Calculated properties

At the r2SCAN+rVV10 level, the reaction Si-N + NH3 → Si-NH2 + H-N of one molecule with one Si-N bond in amorphous phase of Si₃N₄ (at one 1.74 Å bond picked as typical, with the attacked Si bonded to 4 N, and the leaving N to 3 Si at angles of 109° and 130° to the bond) (remark: not checked against measurements; a learned potential made the glass; other bonds change too) shows a ΔE(free molecule + empty glass → pre-reaction complex) of 1.31 eV.
At the PBEsol ΔSCF on HSE06 geometries level, an O atom (bonded to 4 Hf at 2.11 to 2.24 Å; 3.3 Å into the amorphous HfO2 from the interface) in a stack of HfO₂ on InAs(001) (In-term.) (remark: atoms' shifts narrowly missed their lab check; one small model of the interface) shows an oxygen 1s binding energy minus its average over the interior of the amorphous HfO₂ layer of 0.02 eV, an initial-state contribution to the O 1s core-level shift relative to the mean line inside the amorphous HfO₂ of 0.09 eV and a ΔBE(O 1s) from final-state screening (vs. a-HfO₂ interior average) of -0.07 eV.
At the rev-vdW-DF2 level, Rh_4 cluster on monolayer WS₂ (unreacted with the surface) (remark: the same calculation in r2SCAN+rVV10 missed its lab check) shows an energy of the heaped or upright form less the flat-lying form of -0.50 eV.
According to ωB97X-D3(BJ), the formation of CpNiH and BH₂CH₂CHCH₂ from CpNi(allyl) and BH₃ by gas-phase ligand exchange has a distance between the newly bonded Ni and H atoms in the first product of 1.54 Å, a Mayer bond order of the new Ni-H bond in the first product of 0.97, a net atomic charge of Ni in the first product by Hirshfeld partitioning of 0.21 e, a r_B–C (new bond in product 2) of 1.57 Å, a Mayer bond order (MBO) of the newly formed B–C bond in the second product of 1.07 and a q(B) (Hirshfeld, second product) of 0.10 e.
At the r2SCAN on r2SCAN+rVV10 geometries level, an F atom (bonded to 3 Hf of the surface) of reacted ClF3 (split into ClF (on O) and 2 × F (on Hf)) on clean m-HfO₂(1̄11) (coverage 0.76 per nm²) (remark: other products may be lower) shows a Bader charge on F in the ground state of -0.80 e, a Bader charge on core-ionised F, counting the hole's positive charge of -0.05 e and an increase in the adsorbate's Bader electron population with the core hole (an overestimate of the charge transfer) of 0.19.
At the HISS level, interstitial Mo in 4H-SiC [P63mc] (net spin 1 μB at charge +1 and 0 μB at charge 0) shows a configuration-coordinate difference ΔQ between the q = +1 and q = 0 equilibrium geometries of 1.11 amu^½ Å and a max. atomic displacement, +1/0 of 0.08 Å.
At the a collision-limit estimate on PBE0-D3(BJ) level, the gas-phase reaction CoCl2(NH3) → CoCl2 + NH3 (remark: not checked against measurements) shows an upper limit of log10 k∞ (k∞ in s⁻¹) at 200 °C of 4.1, an upper limit of log10 k∞ (k∞ in s⁻¹) at 300 °C of 6.2 and an upper limit of log10 k∞ (k∞ in s⁻¹) at 400 °C of 7.6.
At the PBEsol ΔSCF on r2SCAN+rVV10 geometries level, a C atom (bonded to 3 H and C; one of 4 alike) of intact adsorbed Si(OEt)4 on clean α-Al₂O₃(0001) surface (coverage 0.73 per nm²) (remark: not checked against measurements) shows a core-level C 1s binding-energy shift (relative to C bonded to 3 H and C in gaseous Si(OEt)4) of 0.64 eV.